First-principles data

Calculations on ScRhGa₅ in #123 with LDA yield an E_form of -0.60 eV/atom.
Calculations on RuPb₂ in #140 with r2SCAN yield a cell volume per atom of 21.8 Å^3/atom.
With r2SCAN, we obtain for In₄NP₂Sb in #115 a density of states N(E) averaged over approximately EF ± 0.2 eV of 0.089 states/eV per atom.
Calculations on Hg₂Ge₂Bi₃As in #5 with N12 yield a cell volume per atom of 31.5 Å^3/atom.
With PBEsol, we obtain for MgCd₂S₃ in #164 (ε_biax = -1.5% in the (0001) plane) a cell volume per atom of 18.7 Å^3/atom.
With PET-OMAD-S (machine-learned potential), we obtain for PbSnSeTe in #160 a min. optical phonon freq. at Γ (imag. as negative) of 39.67 cm⁻¹.
With r2SCAN, we obtain for V5Al in Cmmm (at 10 GPa) (remark: without LO-TO splitting) a highest phonon wavenumber at q = 0 (without LO–TO splitting) of 424 cm⁻¹.
With PET-OMAD-S (machine-learned potential), we obtain for NbSi₂C₃ in #119 a Voigt–Reuss–Hill shear modulus of 73.27 GPa, a VRH-averaged elastic modulus E of 196.2 GPa, an elastic tensor component C11 of 370.5 GPa, an elastic tensor component C12 of 71.40 GPa, an elastic tensor component C13 of 152.8 GPa and an elastic tensor component C33 of 334.9 GPa.
With PBEsol+U, we obtain for strontium fluorotitanate in #166 (remark: without LO-TO splitting) a highest phonon wavenumber at q = 0 (without LO–TO splitting) of 614 cm⁻¹.
With HSE06, we obtain for Cu3Al in Immm (on the lattice of Au3Al) a calculated energy band gap of 0.00 eV.
Calculations on CuAgZnSiSe₄ in #82 with r2SCAN-L yield a calculated energy band gap of 0.52 eV.
Calculations on Sr2Sn4TeS5 in C2 with r2SCAN yield a mean nearest-neighbour (NN) distance of tellurium for a coordination number of 6 of 3.200 Å and a mean nearest-neighbour (NN) distance of sulfur for a coordination number of 6 of 3.042 Å.
With r2SCAN, we obtain for BaSrMgTe₃ in #63 a min. optical phonon freq. at Γ (imag. as negative) of 26.46 cm⁻¹, an orientationally averaged electronic relative permittivity εr,∞ of 5.440 and an isotropically averaged refractive index n(λ → ∞) of 2.332.
With r2SCAN, we obtain for In₃AlSb₄ in #160 (remark: without LO-TO splitting) a highest phonon wavenumber at q = 0 (without LO–TO splitting) of 311 cm⁻¹.
With r2SCAN+D3(BJ), we obtain for BiGaSb2S6 in R3m an E_form of -0.43 eV/atom.
Calculations on CaB₂ZrO₆ in #167 with PBEsol yield a cell volume per atom of 11.3 Å^3/atom.
Calculations on MnC₂N₂SeS in #8 with rVV10 (remark: not the ground state) yield a min. optical phonon freq. at Γ (imag. as negative) of 42.17 cm⁻¹.
With HSEsol, we obtain for B₃AlPSb₃ in #160 a calculated energy band gap of 0.00 eV.
Calculations on TiAlSi in #63 with HSE06 yield a density of states N(E) averaged over approximately EF ± 0.2 eV of 0.284 states/eV per atom.
Calculations on La2Zn2AsSbO2 in P4mm (+2.4% biaxial strain in the (001) plane, other dimensions held) with GAM (remark: without LO-TO splitting) yield a highest phonon wavenumber at q = 0 (without LO–TO splitting) of 345 cm⁻¹.
With PBEsol, we obtain for BaCaTiSe₄ in #125 (remark: doubtful) a hole conductivity effective mass (directional harmonic mean) of 3.609 m0.
With HSE06, we obtain for VSi in Pnma an E_form of -0.46 eV/atom.
Calculations on KGa2F7 in Cmmm (on the lattice of KSc2F7) with MS-PBEl yield a calculated energy band gap of 3.42 eV.
Calculations on ZrTe2Se in P21/m with HSE06+D3(BJ) yield a cell volume per atom of 24.9 Å^3/atom.